DFT results

When monoclinic LiO4ScZr (space group P21, #4) is calculated with r2SCAN, the enthalpy of formation is -3.42 eV atom⁻¹.
When tetragonal FeMnO6Te (space group P42nm, #102) is calculated with r2SCAN+U, the enthalpy of formation is -1.57 eV atom⁻¹.
We ran r2SCAN+U on KLiMnO3 (space group C2/m) and found that its enthalpy of formation is -1.95 eV atom⁻¹.
We ran PBE on MnSn2O6 (space group P42/mnm) and found that its enthalpy of formation is -1.58 eV atom⁻¹.
When tetragonal Li2S5Si2 (space group I-4, #82) is calculated with r2SCAN, the enthalpy of formation is -0.99 eV atom⁻¹.
When cubic Cr2MnSe4 (space group Fd-3m, #227) is calculated with r2SCAN+rVV10, the enthalpy of formation is -0.89 eV atom⁻¹.
When hexagonal ordered Mg1.5Hg0.5Tl (space group P63/mmc, #194) is calculated with r2SCAN, the enthalpy of formation is -0.09 eV atom⁻¹.
We ran vdW-DF3-opt2 on monoclinic BiLuSe3 (space group C2/m, #12) and found that its enthalpy of formation is -1.07 eV atom⁻¹.
We ran r2SCAN on orthorhombic FLi3Mn2P2 (space group Imm2, #44) and found that its enthalpy of formation is -1.31 eV atom⁻¹.
We ran HSE06 on trigonal Na5O3Tl (space group P3m1, #156) and found that its enthalpy of formation is -1.06 eV atom⁻¹.
We ran r2SCAN on monoclinic O9Pb6Rb5 (space group C2/m, #12) and found that its enthalpy of formation is -1.27 eV atom⁻¹.
We ran r2SCAN on LiBaSb (space group P63/mmc) and found that its enthalpy of formation is -1.15 eV atom⁻¹.
We ran PBE on cubic W (wolfram) (space group Pm-3n, #223) and found that its enthalpy of formation is 0.09 eV atom⁻¹.
When orthorhombic Hf2IrMn (space group Cmcm, #63) is calculated with r2SCAN, the enthalpy of formation is -0.61 eV atom⁻¹.
When monoclinic LiPbSbTe3 (space group Cm, #8) is calculated with r2SCAN, the enthalpy of formation is -0.49 eV atom⁻¹.
We ran r2SCAN+U on triclinic FeLi3NbO5 (space group P-1, #2) and found that its enthalpy of formation is -2.41 eV atom⁻¹.